Calculated properties

[r²SCAN-D4//ωB97X-D3(BJ)] the gas-phase ion-pair formation e⁻ + CF3SF5 → SF5⁻ + CF3⁺ + e⁻, parent molecule: trifluoromethylsulfur pentafluoride (remark: not checked against measurements): thermochemical threshold energy at 0 K = 7.71 eV
[r²SCAN-D4//ωB97X-D3(BJ)] gas-phase electron-impact dissociative ionization e + TiOI → TiI⁺ + O + 2e (remark: not checked against measurements): thermochemical threshold energy at 0 K = 14.02 eV
[r²SCAN-D4//ωB97X-D3(BJ)] Cl⁻ + GaF₂⁺ ion-pair channel of gas-phase GaF₂Cl under electron impact (remark: not checked against measurements): thermochemical threshold energy at 0 K = 9.88 eV
[B2GP-PLYP-D3(BJ)//ωB97X-D3(BJ)] gas-phase dissociative ionization e⁻ + CuCl(C2Me2) → CuCl⁺ + MeC≡CMe + 2 e⁻, C2Me2: 2-butyne (remark: not checked against measurements): thermochemical threshold energy at 0 K = 12.01 eV
[PBE0-D3(BJ)//ωB97X-D3(BJ)] the gas-phase dissociative electron attachment e⁻ + GeH2I → GeH2 + I⁻ (remark: not checked against measurements): thermochemical threshold energy at 0 K = -0.96 eV
[CCSD(T)//ωB97X-D3(BJ)] gas-phase electron-impact dissociative ionization e + ZrCl₃(NH₂) → ZrCl₂(NH₂)⁺ + Cl + 2e (remark: not checked against measurements): thermochemical threshold energy at 0 K = 12.12 eV
[PBE0-D3(BJ)//ωB97X-D3(BJ)] dissociative electron ionisation of an isolated Nb(O)H molecule giving neutral NbO, H⁺ and 2 outgoing electrons (remark: not checked against measurements): thermochemical threshold energy at 0 K = 16.22 eV
[r²SCAN-D4//ωB97X-D3(BJ)] the gas-phase dissociative electron attachment e⁻ + CoH2 → CoH + H⁻ (remark: not checked against measurements): thermochemical threshold energy at 0 K = 1.58 eV
[ωB97M-V//ωB97X-D3(BJ)] gas-phase dissociative electron attachment e⁻ + SeMeCl → SeCl⁻ + CH3 (remark: not checked against measurements): thermochemical threshold energy at 0 K = 0.19 eV
[PBE0-D3(BJ)//ωB97X-D3(BJ)] gas-phase dissociative electron attachment e⁻ + SnEtCl → SnEt + Cl⁻ (remark: not checked against measurements): thermochemical threshold energy at 0 K = 0.46 eV
[CCSD(T)//ωB97X-D3(BJ)] gas-phase dissociative electron attachment e⁻ + GaH2(OMe) → GaH(OMe) + H⁻ (remark: not checked against measurements): thermochemical threshold energy at 0 K = 2.68 eV
[PBE0-D3(BJ)//ωB97X-D3(BJ)] gas-phase ion-pair formation e⁻ + GaCl(OMe) → GaCl⁻ + OCH3⁺ (rearranged) + e⁻ (remark: not checked against measurements): thermochemical threshold energy at 0 K = 8.48 eV
[B2GP-PLYP-D3(BJ)//ωB97X-D3(BJ)] dissociative electron attachment to gas-phase ZrH₂F₂ yielding H⁻ and ZrHF₂ (remark: not checked against measurements): thermochemical threshold energy at 0 K = 2.55 eV
[ωB97M-V//ωB97X-D3(BJ)] gas-phase ion-pair formation e⁻ + AlCpH → AlCp⁺ + H⁻ + e⁻ (remark: not checked against measurements): thermochemical threshold energy at 0 K = 7.97 eV
[PBE0-D3(BJ)//ωB97X-D3(BJ)] dissociative electron ionisation of an isolated TiH₂F₂ molecule giving neutral TiH₂F, F⁺ and 2 outgoing electrons (remark: not checked against measurements): thermochemical threshold energy at 0 K = 23.40 eV
[ωB97M-V//ωB97X-D3(BJ)] gas-phase dissociative ionization e⁻ + SiI(NMe2) → SiI⁺ + NMe2 + 2 e⁻ (remark: not checked against measurements): thermochemical threshold energy at 0 K = 11.05 eV
[B2GP-PLYP-D3(BJ)//ωB97X-D3(BJ)] dissociative electron ionisation of an isolated SbH₂F molecule giving neutral SbHF, H⁺ and 2 outgoing electrons (remark: not checked against measurements): thermochemical threshold energy at 0 K = 16.23 eV
[B2GP-PLYP-D3(BJ)//ωB97X-D3(BJ)] dissociative electron ionisation of an isolated AlCl₂(NSi₂H₆) molecule giving neutral AlCl(NSi₂H₆), Cl⁺ and 2 outgoing electrons (remark: not checked against measurements): thermochemical threshold energy at 0 K = 17.88 eV
[ωB97M-V//ωB97X-D3(BJ)] the gas-phase dissociative ionization e⁻ + YOCl → YCl + O⁺ + 2 e⁻ (remark: not checked against measurements): thermochemical threshold energy at 0 K = 20.27 eV
[B2GP-PLYP-D3(BJ)//ωB97X-D3(BJ)] the gas-phase dissociative electron attachment e⁻ + RuF(CO)2 → Ru(CO)2⁻ + F (remark: not checked against measurements): thermochemical threshold energy at 0 K = 3.19 eV
[CCSD(T)//ωB97X-D3(BJ)] gas-phase ion-pair formation e⁻ + SiMeCl2 → SiCl2⁻ + CH3⁺ + e⁻ (remark: not checked against measurements): thermochemical threshold energy at 0 K = 10.64 eV
[B2GP-PLYP-D3(BJ)//ωB97X-D3(BJ)] gas-phase dissociative electron attachment e⁻ + TeHMe → TeH + CH3⁻ (remark: not checked against measurements): thermochemical threshold energy at 0 K = 2.18 eV
[CCSD(T)//ωB97X-D3(BJ)] gas-phase dissociative electron attachment e⁻ + SnMe2(vinyl) → SnMe(vinyl) + CH3⁻ (remark: not checked against measurements): thermochemical threshold energy at 0 K = 1.53 eV
[CCSD(T)//ωB97X-D3(BJ)] dissociative electron attachment to gas-phase SnFCl yielding F⁻ and SnCl (remark: not checked against measurements): thermochemical threshold energy at 0 K = 1.77 eV
[CCSD(T)//ωB97X-D3(BJ)] gas-phase dissociative ionization e⁻ + SiH2(vinyl) → SiH(vinyl) + H⁺ + 2 e⁻ (remark: not checked against measurements): thermochemical threshold energy at 0 K = 16.40 eV
[CCSD(T)//ωB97X-D3(BJ)] gas-phase dissociative electron attachment e⁻ + SiMe3(OEt) → SiMe3⁻ + OEt (remark: not checked against measurements; a structure keeps a stray imaginary mode): thermochemical threshold energy at 0 K = 4.20 eV
[r²SCAN-D4//ωB97X-D3(BJ)] gas-phase dissociative ionization e⁻ + Zr(OMe)3(SMe) → Zr(OMe)2(SMe)⁺ + OCH3 + 2 e⁻ (remark: not checked against measurements): thermochemical threshold energy at 0 K = 10.66 eV
[PBE0-D3(BJ)//ωB97X-D3(BJ)] the gas-phase dissociative electron attachment e⁻ + AlH(OH) → AlH + OH⁻ (remark: not checked against measurements): thermochemical threshold energy at 0 K = 2.45 eV
[PBE0-D3(BJ)//ωB97X-D3(BJ)] gas-phase dissociative ionization e⁻ + Ga(NEtMe)2 → Ga(NEtMe)⁺ + NEtMe + 2 e⁻ (remark: not checked against measurements): thermochemical threshold energy at 0 K = 8.18 eV
[B2GP-PLYP-D3(BJ)//ωB97X-D3(BJ)] gas-phase electron-impact dissociative ionization e + NiCl₂(PH₃) → NiCl(PH₃)⁺ + Cl + 2e (remark: not checked against measurements): thermochemical threshold energy at 0 K = 11.12 eV
[PBE0-D3(BJ)//ωB97X-D3(BJ)] gas-phase dissociative electron attachment e⁻ + ZnF(acac) → Zn(acac) + F⁻, acac: acetylacetonato (remark: not checked against measurements): thermochemical threshold energy at 0 K = 1.95 eV
[CCSD(T)//ωB97X-D3(BJ)] the gas-phase dissociative electron attachment e⁻ + SeOF4 → SeOF3 + F⁻ (remark: not checked against measurements): thermochemical threshold energy at 0 K = -0.07 eV